Simulation summary

SnBaOS (space group Pbcm) was studied in r2SCAN+rVV10, where its Pugh's ductility index (B/G) equals 2.32, its longitudinal sound velocity equals 3.03 km s⁻¹, its vt equals 1.59 km s⁻¹, its average acoustic velocity equals 1.78 km s⁻¹, its Debye temperature equals 179 K and its κph,min equals 0.40 W m⁻¹ K⁻¹.
TiCu3Al (space group Cmcm) was studied in DFT-r2SCAN (remark: metallic, and in good metals electrons carry most of the heat), where its Pugh's ductility index (B/G) equals 2.39, its longitudinal sound velocity equals 5.89 km s⁻¹, its vt equals 3.05 km s⁻¹, its average acoustic velocity equals 3.42 km s⁻¹, its Debye temperature equals 433 K and its κph,min equals 1.2 W m⁻¹ K⁻¹.
Within DFT-r2SCAN, PdSe2S2 (space group P-1) (remark: metallic, and in good metals electrons carry most of the heat) is found to have a Pugh's ductility index (B/G) of 1.95, a longitudinal sound velocity of 3.66 km s⁻¹, a vt of 2.02 km s⁻¹, an average acoustic velocity of 2.25 km s⁻¹, a Debye temperature of 243 K and a κph,min of 0.56 W m⁻¹ K⁻¹.
Within DFT-r2SCAN, Sn₂Sr₃ (space group P4₃2₁2) is found to have a Pugh's ductility index (B/G) of 1.75, a longitudinal sound velocity of 3.46 km s⁻¹, a vt of 1.97 km s⁻¹, an average acoustic velocity of 2.19 km s⁻¹, a Debye temperature of 199 K and a κph,min of 0.38 W m⁻¹ K⁻¹.
C₁₁H₁₄O₄ (space group P2₁) was studied in r2SCAN+rVV10, where its Pugh's ductility index (B/G) equals 2.11, its longitudinal sound velocity equals 4.36 km s⁻¹, its vt equals 2.35 km s⁻¹, its average acoustic velocity equals 2.63 km s⁻¹, its Debye temperature equals 389 K and its κph,min equals 1.2 W m⁻¹ K⁻¹.
Within DFT-r2SCAN, GaIn₂Sr₃Ba₃ (space group P-62m) (remark: metallic, and in good metals electrons carry most of the heat) is found to have a Pugh's ductility index (B/G) of 2.37, a longitudinal sound velocity of 2.65 km s⁻¹, a vt of 1.38 km s⁻¹, an average acoustic velocity of 1.54 km s⁻¹, a Debye temperature of 132 K and a κph,min of 0.25 W m⁻¹ K⁻¹.
CrN (space group I4₁md) was studied in DFT-r2SCAN (remark: metallic, and in good metals electrons carry most of the heat), where its Pugh's ductility index (B/G) equals 1.09, its longitudinal sound velocity equals 8.78 km s⁻¹, its vt equals 5.64 km s⁻¹, its average acoustic velocity equals 6.19 km s⁻¹, its Debye temperature equals 913 K and its κph,min equals 2.7 W m⁻¹ K⁻¹.
CrMnN₂ (space group P6₃/mmc) was studied in DFT-r2SCAN (remark: metallic, and in good metals electrons carry most of the heat), where its Pugh's ductility index (B/G) equals 1.59, its longitudinal sound velocity equals 7.74 km s⁻¹, its vt equals 4.53 km s⁻¹, its average acoustic velocity equals 5.02 km s⁻¹, its Debye temperature equals 722 K and its κph,min equals 2.2 W m⁻¹ K⁻¹.